a dielectric-dependent hybrid+SOC gives the PbHf0.75Zr0.25O3–Pb0.5Sr0.5SnO3 heterointerface, pseudomorphic on Pb0.5Sr0.5SnO3(001) a valence band lineup (PbHf0.75Zr0.25O3 measured from Pb0.5Sr0.5SnO3) of 0.382 eV, a calculated band gap of PbHf0.75Zr0.25O3 of 3.474 eV and a calculated band gap of Pb0.5Sr0.5SnO3 of 3.290 eV.
a dielectric-dependent hybrid+SOC predicts that the Y0.5La0.5InO3–LaY0.25Sc0.75O3 heterointerface, pseudomorphic on SrHfO3(001) has a valence band lineup (Y0.5La0.5InO3 measured from LaY0.25Sc0.75O3) of 0.153 eV, a calculated band gap of Y0.5La0.5InO3 of 4.737 eV and a calculated band gap of LaY0.25Sc0.75O3 of 6.280 eV.
HSE06+SOC gives the GaN–Ga0.6875Al0.3125N heterointerface, pseudomorphic on GaN(10−10) (remark: this method failed a lab check: barrier for holes) a valence band lineup (GaN measured from Ga0.6875Al0.3125N) of 0.180 eV.
HSE06+SOC gives the Mg0.1875Cd0.0625Zn0.75O–ZnO heterointerface, pseudomorphic on GaN(0001) (remark: this method failed a lab check: barrier for holes) a valence band lineup (Mg0.1875Cd0.0625Zn0.75O measured from ZnO) of -0.166 eV.